First-principles data

With r2SCAN+rVV10, we obtain for CuScTe2 (space group R3m) an electrons per atom (filled shells, Te 5p) of 4.7 and a band centre from the valence band top (filled shells, Te 5p) of -3.33 eV.